Simulation summary

Crystal & Symmetry & System & Functional & Result \\
\hline
TiSe2S & P2_1/m & - & rev-vdW-DF2 & density of states within about 0.4 eV of the Fermi level 0.193 states/eV per atom; energy of mixing from TiS3 and TiSe3 in the P21/m structure 6.527 meV/atom \\
Ba2SrMg & P4mm & neutral Ba vacancy (12-fold site), 32-atom cell & rVV10 & density of states within about 0.4 eV of the Fermi level 1.377 states/eV per atom \\
CuNi3Sn2Sb & Cm & neutral Cu vacancy (V_Cu), 35-atom cell & r²SCAN+rVV10 & density of states within about 0.4 eV of the Fermi level 0.447 states/eV per atom \\
CaAu6Ge2 & P4/mmm & Zn atom occupying an Au lattice site (Zn_Au) (12-fold site), 1 in 24 & HSE06 hybrid DFT & density of states within about 0.4 eV of the Fermi level 0.259 states/eV per atom \\
Hf3Cu2Al7 & C2/m & Pd atom occupying a Cu lattice site (Pd_Cu), 1 in 6 & r2SCAN meta-GGA & density of states within about 0.4 eV of the Fermi level 0.305 states/eV per atom \\
Ag4Zn & C2/m & Au atom occupying an Ag lattice site (Au_Ag) (next to 8 Ag and 4 Zn), 1 in 28 & DFT (PBEsol) & density of states within about 0.4 eV of the Fermi level 0.258 states/eV per atom \\
δ′-dititanium nitride & I4_1/amd & - & DFT-LDA & density of states within about 0.4 eV of the Fermi level 0.490 states/eV per atom \\
Sc4PdZnAl2 & R-3m & neutral antisite Sc on the Zn sublattice (Sc_Zn), 32-atom cell & r2SCAN meta-GGA & density of states within about 0.4 eV of the Fermi level 0.746 states/eV per atom \\
Ir5GaAl4 & P4/mmm & neutral antisite Ir on the Al sublattice (Ir_Al) (site 2 of 2), 40-atom cell & r2SCAN meta-GGA & density of states within about 0.4 eV of the Fermi level 0.385 states/eV per atom \\
SrZn3 & C2/m & Li atom occupying a Zn lattice site (Li_Zn) (site 3 of 3), 1 in 27 & HISS & density of states within about 0.4 eV of the Fermi level 0.406 states/eV per atom \\
Hf3SnN2 & P63/mmc & neutral Sn-on-Hf antisite (6-fold site), 36-atom cell & HISS & density of states within about 0.4 eV of the Fermi level 0.210 states/eV per atom \\
La3Pd2NiSn3 & P31m & Al atom occupying a Sn lattice site (Al_Sn), 1 in 9 & DFT (PBEsol) & density of states within about 0.4 eV of the Fermi level 0.410 states/eV per atom \\
ScAg2In & Fm-3m & - & mBEEF & density of states within about 0.4 eV of the Fermi level 0.368 states/eV per atom \\
Ti2Rh2CoCuAl2 & P-4m2 & Ge substituting for Al, 1 in 8 & DFT (PBEsol) & density of states within about 0.4 eV of the Fermi level 0.624 states/eV per atom; spin polarisation near the Fermi level 14.27 %; net spin moment of the cell 5.154 μB; largest spin moment on one atom 1.049 μB \\
Sc6IrAg5 & Immm & neutral antisite Ag on the Sc sublattice (Ag_Sc) (next to 7 Ag, 1 Ir and 6 Sc), 24-atom cell & r2SCAN meta-GGA & density of states within about 0.4 eV of the Fermi level 0.674 states/eV per atom \\
Au2Cu2SnBi & I4mm & Zn substituting for Au (next to 1 Au, 4 Bi, 4 Cu and 1 Sn), 1 in 10 & GAM & density of states within about 0.4 eV of the Fermi level 0.344 states/eV per atom \\